First-principles data

We ran r²SCAN with a full core hole on an O atom (neighbours In at 2.06 Å (which has 5 O), Ga at 2.06 Å (5 O), Ga at 2.07 Å (5 O), In at 2.23 Å (6 O)) in amorphous oxide of In and Ga in the atomic ratio 1:2 (quenched, defect-free, sample ID 5, 1 eV broadening applied, energy calibrant: measured ZnO peak) (remark: not checked against measurements; a learned potential made the glass) and found that its maximum cross-section σ_max of the 1st of 3 O K-edge absorption peaks is 1.16 Mb, its σ_peak (O K-edge, 2nd of 3 peaks) is 0.65 Mb and its maximum cross-section of the 3rd of 3 peaks in the O K-edge absorption spectrum is 0.69 Mb.
We ran LAK with a full core hole on r²SCAN geometries on an O atom (neighbours Zn at 2.05 Å (which has 5 O), Ga at 2.09 Å (5 O), In at 2.23 Å (6 O), In at 2.26 Å (6 O)) in amorphous InGaZnO_x (In/Ga/Zn molar ratio 3/2/1) (quenched, defect-free, sample ID 1, 1 eV broadening applied, energy calibrant: measured ZnO peak) (remark: not checked against measurements; a learned potential made the glass) and found that its maximum cross-section σ_max of the 1st of 3 O K-edge absorption peaks is 1.02 Mb, its σ_peak (O K-edge, 2nd of 3 peaks) is 0.79 Mb and its maximum cross-section of the 3rd of 3 peaks in the O K-edge absorption spectrum is 0.38 Mb.
We ran LAK with a full core hole on r²SCAN geometries on an O atom (neighbours Ga at 1.83 Å (which has 4 O), In at 2.13 Å (5 O), In at 2.16 Å (6 O)) in amorphous InGaZnO_x (In/Ga/Zn molar ratio 2/1/1) (quenched, defect-free, sample ID 5, 1 eV broadening applied, energy calibrant: measured ZnO peak) (remark: not checked against measurements; a learned potential made the glass) and found that its maximum cross-section σ_max of the 1st of 3 O K-edge absorption peaks is 0.92 Mb, its σ_peak (O K-edge, 2nd of 3 peaks) is 0.76 Mb and its maximum cross-section of the 3rd of 3 peaks in the O K-edge absorption spectrum is 0.62 Mb.
When an O atom (neighbours In at 2.05 Å (which has 5 O), In at 2.14 Å (6 O), In at 2.20 Å (6 O)) in amorphous oxide of In and Zn in the atomic ratio 5:1 (quenched, defect-free, sample ID 5, 1 eV broadening applied, energy calibrant: measured ZnO peak) is calculated with r²SCAN with half a core hole (remark: not checked against measurements; a learned potential made the glass), the maximum cross-section σ_max of the 1st of 3 O K-edge absorption peaks is 0.96 Mb, the σ_peak (O K-edge, 2nd of 3 peaks) is 0.94 Mb and the maximum cross-section of the 3rd of 3 peaks in the O K-edge absorption spectrum is 0.72 Mb.
We ran r²SCAN with half a core hole on an O atom (neighbours Zn at 1.98 Å (which has 4 O), Zn at 2.08 Å (4 O), In at 2.14 Å (6 O), In at 2.16 Å (6 O)) in amorphous InGaZnO_x (In/Ga/Zn molar ratio 3/1/2) (quenched, defect-free, sample ID 6, 1 eV broadening applied, energy calibrant: measured ZnO peak) (remark: not checked against measurements; a learned potential made the glass) and found that its maximum cross-section σ_max of the 1st of 3 O K-edge absorption peaks is 0.82 Mb, its σ_peak (O K-edge, 2nd of 3 peaks) is 1.07 Mb and its maximum cross-section of the 3rd of 3 peaks in the O K-edge absorption spectrum is 0.99 Mb.
We ran r²SCAN with half a core hole on an O atom (neighbours Ga at 1.80 Å (which has 4 O), Ga at 2.04 Å (5 O), In at 2.14 Å (6 O)) in amorphous InGaZnO_x (In/Ga/Zn molar ratio 1/4/1) (quenched, defect-free, sample ID 1, 1 eV broadening applied, energy calibrant: measured ZnO peak) (remark: not checked against measurements; a learned potential made the glass) and found that its maximum cross-section σ_max of the 1st of 4 O K-edge absorption peaks is 1.12 Mb, its σ_peak (O K-edge, 2nd of 4 peaks) is 0.91 Mb, its maximum cross-section of the 3rd of 4 peaks in the O K-edge absorption spectrum is 0.79 Mb and its photoabsorption cross-section σ at O K-edge peak 4 of 4 is 0.52 Mb.
We ran r²SCAN with half a core hole on an O atom (neighbours Ga at 1.82 Å (which has 4 O), Zn at 1.99 Å (4 O), Zn at 2.04 Å (5 O), Zn at 2.23 Å (5 O)) in amorphous InGaZnO_x (In/Ga/Zn molar ratio 2/1/3) (quenched, defect-free, sample ID 5, 1 eV broadening applied, energy calibrant: measured ZnO peak) (remark: not checked against measurements; a learned potential made the glass) and found that its maximum cross-section σ_max of the 1st of 3 O K-edge absorption peaks is 1.35 Mb, its σ_peak (O K-edge, 2nd of 3 peaks) is 1.12 Mb and its maximum cross-section of the 3rd of 3 peaks in the O K-edge absorption spectrum is 0.50 Mb.
We ran LAK with a full core hole on r²SCAN geometries on an O atom (neighbours In at 2.08 Å (which has 4 O), In at 2.09 Å (5 O), In at 2.13 Å (3 O); 2.43 Å from the defect) at an O vacancy (charge 0; the missing O was bonded to 2 In and 1 Ga; nearest metals In at 1.5 Å, Ga at 1.7 Å, Zn at 2.5 Å, In at 2.7 Å and Ga at 3.0 Å) in amorphous InGaZnO4 of low density (4.75 g/cm³) (1 eV broadening, energy scale calibrated to ZnO's measured peak) (remark: not checked against measurements; a learned potential made the glass; includes a lasting rearrangement of the glass) and found that its maximum cross-section σ_max of the 1st of 4 O K-edge absorption peaks is 1.47 Mb, its σ_peak (O K-edge, 2nd of 4 peaks) is 0.50 Mb, its maximum cross-section of the 3rd of 4 peaks in the O K-edge absorption spectrum is 0.55 Mb and its photoabsorption cross-section σ at O K-edge peak 4 of 4 is 0.42 Mb.
When an O atom (neighbours Ga at 1.83 Å (which has 4 O), Ga at 1.92 Å (5 O), In at 2.40 Å (6 O)) in amorphous InGaZnO_x (In/Ga/Zn molar ratio 2/3/1) (quenched, defect-free, sample ID 4, 1 eV broadening applied, energy calibrant: measured ZnO peak) is calculated with r²SCAN with half a core hole (remark: not checked against measurements; a learned potential made the glass), the maximum cross-section σ_max of the 1st of 4 O K-edge absorption peaks is 0.99 Mb, the σ_peak (O K-edge, 2nd of 4 peaks) is 1.01 Mb, the maximum cross-section of the 3rd of 4 peaks in the O K-edge absorption spectrum is 0.87 Mb and the photoabsorption cross-section σ at O K-edge peak 4 of 4 is 0.44 Mb.
We ran LAK with a full core hole on r²SCAN geometries on an O atom (neighbours Ga at 1.84 Å (which has 5 O), Ga at 1.86 Å (4 O), In at 2.15 Å (5 O)) in amorphous InGaZnO_x (In/Ga/Zn molar ratio 1/2/1) (quenched, defect-free, sample ID 6, 1 eV broadening applied, energy calibrant: measured ZnO peak) (remark: not checked against measurements; a learned potential made the glass) and found that its maximum cross-section σ_max of the 1st of 3 O K-edge absorption peaks is 0.88 Mb, its σ_peak (O K-edge, 2nd of 3 peaks) is 1.10 Mb and its maximum cross-section of the 3rd of 3 peaks in the O K-edge absorption spectrum is 0.32 Mb.
We ran r²SCAN with a full core hole on an O atom (neighbours Zn at 1.94 Å (which has 4 O), Zn at 1.96 Å (4 O), Zn at 2.12 Å (4 O), Zn at 2.12 Å (4 O)) in amorphous oxide of Ga and Zn in the atomic ratio 1:2 (quenched, defect-free, sample ID 1, 1 eV broadening applied, energy calibrant: measured ZnO peak) (remark: not checked against measurements; a learned potential made the glass) and found that its maximum cross-section σ_max of the 1st of 2 O K-edge absorption peaks is 1.11 Mb and its σ_peak (O K-edge, 2nd of 2 peaks) is 0.45 Mb.
We ran r²SCAN with a full core hole on an O atom (neighbours Ga at 1.89 Å (which has 4 O), Ga at 1.91 Å (4 O), Ga at 1.96 Å (5 O); 2.47 Å from the defect) at an O vacancy (charge +2; the missing O was bonded to 3 Ga; nearest metals Ga at 2.2 Å, Ga at 2.2 Å, Ga at 2.8 Å, Ga at 3.3 Å and Zn at 3.4 Å) in amorphous Ga-Zn oxide (Ga:Zn = 2:1) (1 eV broadening, energy scale calibrated to ZnO's measured peak) (remark: not checked against measurements; a learned potential made the glass; includes a lasting rearrangement of the glass) and found that its maximum cross-section σ_max of the 1st of 3 O K-edge absorption peaks is 0.91 Mb, its σ_peak (O K-edge, 2nd of 3 peaks) is 0.95 Mb and its maximum cross-section of the 3rd of 3 peaks in the O K-edge absorption spectrum is 0.69 Mb.
We ran r²SCAN with half a core hole on an O atom (neighbours In at 2.04 Å (which has 5 O), In at 2.12 Å (6 O), In at 2.21 Å (6 O)) in amorphous oxide of In and Ga in the atomic ratio 3:1 (quenched, defect-free, sample ID 8, 1 eV broadening applied, energy calibrant: measured ZnO peak) (remark: not checked against measurements; a learned potential made the glass) and found that its maximum cross-section σ_max of the 1st of 3 O K-edge absorption peaks is 0.77 Mb, its σ_peak (O K-edge, 2nd of 3 peaks) is 1.15 Mb and its maximum cross-section of the 3rd of 3 peaks in the O K-edge absorption spectrum is 0.48 Mb.
When an O atom (neighbours Zn at 1.95 Å (which has 4 O), Ga at 1.96 Å (3 O), Zn at 1.98 Å (4 O), In at 2.21 Å (5 O); 3.21 Å from the defect) at an O vacancy (charge 0; the missing O was bonded to 1 Ga and 2 Zn; nearest metals Zn at 1.3 Å, Ga at 1.6 Å, Ga at 2.8 Å, Zn at 2.9 Å and Zn at 3.4 Å) in amorphous In-Ga-Zn oxide (In:Ga:Zn = 1:3:6) (1 eV broadening, energy scale calibrated to ZnO's measured peak) is calculated with r²SCAN with half a core hole (remark: not checked against measurements; a learned potential made the glass), the O K-edge XANES peak cross-section (only peak) is 1.31 Mb.
We ran LAK with a full core hole on r²SCAN geometries on an O atom (neighbours In at 2.07 Å (which has 5 O), In at 2.15 Å (5 O), In at 2.21 Å (6 O), In at 2.30 Å (6 O)) in In2O3 in the amorphous phase (quenched, defect-free, sample ID 5, 1 eV broadening applied, energy calibrant: measured ZnO peak) (remark: not checked against measurements; a learned potential made the glass) and found that its maximum cross-section σ_max of the 1st of 3 O K-edge absorption peaks is 0.92 Mb, its σ_peak (O K-edge, 2nd of 3 peaks) is 0.59 Mb and its maximum cross-section of the 3rd of 3 peaks in the O K-edge absorption spectrum is 0.63 Mb.
We ran r²SCAN with a full core hole on an O atom (neighbours Ga at 1.84 Å (which has 4 O), Ga at 1.85 Å (4 O), Zn at 2.01 Å (4 O)) in amorphous InGaZnO_x (In/Ga/Zn molar ratio 1/1/2) (quenched, defect-free, sample ID 7, 1 eV broadening applied, energy calibrant: measured ZnO peak) (remark: not checked against measurements; a learned potential made the glass) and found that its maximum cross-section σ_max of the 1st of 4 O K-edge absorption peaks is 1.14 Mb, its σ_peak (O K-edge, 2nd of 4 peaks) is 1.03 Mb, its maximum cross-section of the 3rd of 4 peaks in the O K-edge absorption spectrum is 0.41 Mb and its photoabsorption cross-section σ at O K-edge peak 4 of 4 is 0.42 Mb.
When an O atom (neighbours Zn at 1.89 Å (which has 3 O), Ga at 1.91 Å (5 O), Ga at 1.94 Å (6 O)) in amorphous Ga-Zn oxide (Ga:Zn = 5:1) (defect-free, quenched sample 6, 1 eV broadening, energy scale calibrated to ZnO's measured peak) is calculated with r²SCAN with half a core hole (remark: not checked against measurements; a learned potential made the glass), the maximum cross-section σ_max of the 1st of 3 O K-edge absorption peaks is 0.91 Mb, the σ_peak (O K-edge, 2nd of 3 peaks) is 0.86 Mb and the maximum cross-section of the 3rd of 3 peaks in the O K-edge absorption spectrum is 1.09 Mb.
When an O atom (neighbours Zn at 2.01 Å (which has 4 O), Ga at 2.17 Å (5 O), In at 2.18 Å (6 O), In at 2.27 Å (6 O)) in amorphous In-Ga-Zn oxide (In:Ga:Zn = 2:1:2) (defect-free, quenched sample 5, 1 eV broadening, energy scale calibrated to ZnO's measured peak) is calculated with LAK with a full core hole on r²SCAN geometries (remark: not checked against measurements; a learned potential made the glass), the maximum cross-section σ_max of the 1st of 3 O K-edge absorption peaks is 1.10 Mb, the σ_peak (O K-edge, 2nd of 3 peaks) is 0.67 Mb and the maximum cross-section of the 3rd of 3 peaks in the O K-edge absorption spectrum is 0.30 Mb.
When an O atom (neighbours Zn at 1.90 Å (which has 4 O), Zn at 1.90 Å (4 O), Zn at 2.00 Å (4 O), Zn at 2.05 Å (4 O)) in amorphous InGaZnO_x (In/Ga/Zn molar ratio 5/1/6) (quenched, defect-free, sample ID 6, 1 eV broadening applied, energy calibrant: measured ZnO peak) is calculated with LAK with a full core hole on r²SCAN geometries (remark: not checked against measurements; a learned potential made the glass), the maximum cross-section σ_max of the 1st of 4 O K-edge absorption peaks is 0.99 Mb, the σ_peak (O K-edge, 2nd of 4 peaks) is 0.91 Mb, the maximum cross-section of the 3rd of 4 peaks in the O K-edge absorption spectrum is 0.44 Mb and the photoabsorption cross-section σ at O K-edge peak 4 of 4 is 0.45 Mb.
We ran r²SCAN with a full core hole on an O atom (neighbours In at 2.00 Å (which has 5 O), In at 2.09 Å (5 O), In at 2.12 Å (6 O)) in amorphous InGaZnO_x (In/Ga/Zn molar ratio 10/1/1) (quenched, defect-free, sample ID 7, 1 eV broadening applied, energy calibrant: measured ZnO peak) (remark: not checked against measurements; a learned potential made the glass) and found that its maximum cross-section σ_max of the 1st of 4 O K-edge absorption peaks is 1.03 Mb, its σ_peak (O K-edge, 2nd of 4 peaks) is 0.61 Mb, its maximum cross-section of the 3rd of 4 peaks in the O K-edge absorption spectrum is 0.53 Mb and its photoabsorption cross-section σ at O K-edge peak 4 of 4 is 0.49 Mb.
We ran r²SCAN with a full core hole on an O atom (neighbours Zn at 1.93 Å (which has 4 O), Zn at 1.97 Å (4 O), In at 2.08 Å (5 O)) in amorphous In-Zn oxide (In:Zn = 1:5) (defect-free, quenched sample 1, 1 eV broadening, energy scale calibrated to ZnO's measured peak) (remark: not checked against measurements; a learned potential made the glass) and found that its maximum cross-section σ_max of the 1st of 2 O K-edge absorption peaks is 1.09 Mb and its σ_peak (O K-edge, 2nd of 2 peaks) is 0.47 Mb.
When an O atom (neighbours Zn at 1.96 Å (which has 4 O), Zn at 1.99 Å (3 O), Zn at 2.06 Å (4 O), Zn at 2.10 Å (5 O); 2.49 Å from the defect) at an O vacancy (charge 0; the missing O was bonded to 1 Ga and 2 Zn; nearest metals Zn at 1.6 Å, Zn at 1.6 Å, Ga at 1.6 Å, Zn at 3.2 Å and Zn at 3.4 Å) in amorphous oxide of Ga and Zn in the atomic ratio 1:5 (broadened by 1 eV, energy scale aligned to the experimental peak of ZnO) is calculated with r²SCAN with a full core hole (remark: not checked against measurements; a learned potential made the glass), the maximum cross-section σ_max of the 1st of 3 O K-edge absorption peaks is 1.13 Mb, the σ_peak (O K-edge, 2nd of 3 peaks) is 0.61 Mb and the maximum cross-section of the 3rd of 3 peaks in the O K-edge absorption spectrum is 0.59 Mb.
We ran r²SCAN with half a core hole on an O atom (neighbours Ga at 1.85 Å (which has 4 O), Ga at 1.88 Å (5 O), Zn at 1.95 Å (4 O)) in amorphous oxide of Ga and Zn in the atomic ratio 1:1 (quenched, defect-free, sample ID 1, 1 eV broadening applied, energy calibrant: measured ZnO peak) (remark: not checked against measurements; a learned potential made the glass) and found that its maximum cross-section σ_max of the 1st of 3 O K-edge absorption peaks is 0.88 Mb, its σ_peak (O K-edge, 2nd of 3 peaks) is 1.41 Mb and its maximum cross-section of the 3rd of 3 peaks in the O K-edge absorption spectrum is 1.04 Mb.
When an O atom (neighbours Ga at 1.82 Å (which has 4 O), Ga at 1.90 Å (5 O), Ga at 1.92 Å (5 O)) in amorphous oxide of In and Ga in the atomic ratio 1:5 (quenched, defect-free, sample ID 8, 1 eV broadening applied, energy calibrant: measured ZnO peak) is calculated with r²SCAN with half a core hole (remark: not checked against measurements; a learned potential made the glass), the maximum cross-section σ_max of the 1st of 2 O K-edge absorption peaks is 0.74 Mb and the σ_peak (O K-edge, 2nd of 2 peaks) is 1.42 Mb.
When an O atom (neighbours In at 2.01 Å (which has 5 O), In at 2.04 Å (5 O), In at 2.22 Å (6 O)) in amorphous oxide of In and Ga in the atomic ratio 1:1 (quenched, defect-free, sample ID 7, 1 eV broadening applied, energy calibrant: measured ZnO peak) is calculated with r²SCAN with a full core hole (remark: not checked against measurements; a learned potential made the glass), the maximum cross-section σ_max of the 1st of 4 O K-edge absorption peaks is 0.83 Mb, the σ_peak (O K-edge, 2nd of 4 peaks) is 0.67 Mb, the maximum cross-section of the 3rd of 4 peaks in the O K-edge absorption spectrum is 0.71 Mb and the photoabsorption cross-section σ at O K-edge peak 4 of 4 is 0.45 Mb.
When an O atom (neighbours Ga at 1.89 Å (which has 4 O), Ga at 1.95 Å (5 O), In at 2.11 Å (6 O)) in amorphous oxide of In and Ga in the atomic ratio 2:1 (quenched, defect-free, sample ID 8, 1 eV broadening applied, energy calibrant: measured ZnO peak) is calculated with r²SCAN with a full core hole (remark: not checked against measurements; a learned potential made the glass), the maximum cross-section σ_max of the 1st of 2 O K-edge absorption peaks is 1.23 Mb and the σ_peak (O K-edge, 2nd of 2 peaks) is 0.38 Mb.
We ran r²SCAN with half a core hole on an O atom (neighbours Ga at 1.92 Å (which has 4 O), Zn at 1.96 Å (4 O), Zn at 2.03 Å (3 O), Zn at 2.15 Å (5 O); 2.89 Å from the defect) at an O vacancy (charge 0; the missing O was bonded to 1 Ga and 2 Zn; nearest metals Ga at 1.5 Å, Zn at 1.7 Å, Zn at 2.2 Å, Zn at 3.1 Å and Zn at 3.2 Å) in amorphous InGaZnO_x (In/Ga/Zn molar ratio 1/1/4) (broadened by 1 eV, energy scale aligned to the experimental peak of ZnO) (remark: not checked against measurements; a learned potential made the glass) and found that its maximum cross-section σ_max of the 1st of 2 O K-edge absorption peaks is 1.06 Mb and its σ_peak (O K-edge, 2nd of 2 peaks) is 1.33 Mb.
When an O atom (neighbours Zn at 1.93 Å (which has 4 O), Zn at 1.96 Å (4 O), In at 2.17 Å (6 O), In at 2.35 Å (6 O)) in amorphous In-Zn oxide (In:Zn = 1:2) (defect-free, quenched sample 3, 1 eV broadening, energy scale calibrated to ZnO's measured peak) is calculated with r²SCAN with a full core hole (remark: not checked against measurements; a learned potential made the glass), the maximum cross-section σ_max of the 1st of 4 O K-edge absorption peaks is 0.90 Mb, the σ_peak (O K-edge, 2nd of 4 peaks) is 0.90 Mb, the maximum cross-section of the 3rd of 4 peaks in the O K-edge absorption spectrum is 0.75 Mb and the photoabsorption cross-section σ at O K-edge peak 4 of 4 is 0.45 Mb.
We ran r²SCAN with a full core hole on an O atom (neighbours Ga at 1.93 Å (which has 4 O), Zn at 2.09 Å (5 O), In at 2.15 Å (5 O), In at 2.18 Å (6 O)) in amorphous In-Ga-Zn oxide (In:Ga:Zn = 5:1:3) (defect-free, quenched sample 2, 1 eV broadening, energy scale calibrated to ZnO's measured peak) (remark: not checked against measurements; a learned potential made the glass) and found that its maximum cross-section σ_max of the 1st of 3 O K-edge absorption peaks is 1.02 Mb, its σ_peak (O K-edge, 2nd of 3 peaks) is 0.90 Mb and its maximum cross-section of the 3rd of 3 peaks in the O K-edge absorption spectrum is 0.88 Mb.
When an O atom (neighbours In at 2.07 Å (which has 5 O), In at 2.13 Å (5 O), In at 2.17 Å (5 O), In at 2.42 Å (6 O); 3.99 Å from the defect) at an O vacancy (charge +2; the missing O was bonded to 2 In and 1 Zn; nearest metals Zn at 1.5 Å, In at 2.1 Å, Zn at 2.7 Å, In at 2.9 Å and Zn at 3.1 Å) in amorphous In-Zn oxide (In:Zn = 2:1) (1 eV broadening, energy scale calibrated to ZnO's measured peak) is calculated with r²SCAN with half a core hole (remark: not checked against measurements; a learned potential made the glass), the maximum cross-section σ_max of the 1st of 2 O K-edge absorption peaks is 0.86 Mb and the σ_peak (O K-edge, 2nd of 2 peaks) is 1.10 Mb.
When an O atom (neighbours Ga at 1.93 Å (which has 5 O), Ga at 1.99 Å (5 O), Ga at 2.03 Å (4 O), In at 2.28 Å (5 O); 2.35 Å from the defect) at an O vacancy (charge 0; the missing O was bonded to 1 In and 2 Ga; nearest metals Ga at 1.6 Å, Ga at 1.8 Å, In at 2.5 Å, Ga at 3.0 Å and Zn at 3.2 Å) in amorphous In-Ga-Zn oxide (In:Ga:Zn = 1:3:2) (1 eV broadening, energy scale calibrated to ZnO's measured peak) is calculated with LAK with a full core hole on r²SCAN geometries (remark: not checked against measurements; a learned potential made the glass), the maximum cross-section σ_max of the 1st of 2 O K-edge absorption peaks is 1.10 Mb and the σ_peak (O K-edge, 2nd of 2 peaks) is 0.69 Mb.
We ran LAK with a full core hole on r²SCAN geometries on an O atom (neighbours In at 2.14 Å (which has 6 O), In at 2.18 Å (6 O), In at 2.24 Å (5 O), In at 2.40 Å (5 O)) in amorphous InGaZnO_x (In/Ga/Zn molar ratio 4/1/1) (1 eV broadening applied, energies calibrated with the experimental ZnO peak, for defect-free quenched realization 7 after reorganising to a lower-energy structure) (remark: not checked against measurements; a learned potential made the glass) and found that its maximum cross-section σ_max of the 1st of 2 O K-edge absorption peaks is 1.26 Mb and its σ_peak (O K-edge, 2nd of 2 peaks) is 0.87 Mb.